Q: What does DFT-LDA give for SbOCl (P4/nmm)?
A: The calculated minimum direct energy gap is 2.646 eV.

Q: What does DFT-LDA give for Cd4ZnS3Se2 (R3m) (remark: doubtful: it includes the strain energy of another functional's geometry)?
A: The ΔE_f is -0.62 eV atom⁻¹.

Task: estimate the LAK result for VGaO4 (F-43m).
Answer: volume per atom 22.9 A^3/atom

Task: estimate the hybrid DFT (HSE06) result for InGa3P3Sb (P3m1) (at 1 GPa).
Answer: calculated minimum direct energy gap 0.372 eV

Task: estimate the HSE12s result for Sn2Al3RhY3 (P-62m).
Answer: calculated band gap 0.00 eV

Task: estimate the MS-B86bl result for Sc3As2S (Immm) (at 10 GPa).
Answer: volume per atom 18.1 A^3/atom

Task: estimate the DFT (r2SCAN) result for ZnAgCaSi2 (I-4m2).
Answer: electronic density of states near the Fermi level (within about 0.2 eV) 0.185 states/eV per atom

Q: What does DFT-LDA give for SrBa3Ge2Se8 (Pm) (remark: doubtful: it includes the strain energy of another functional's geometry)?
A: The formation energy referenced to the P21/m phases of Ba2GeSe4 and Sr2GeSe4 is -1.999 meV atom⁻¹.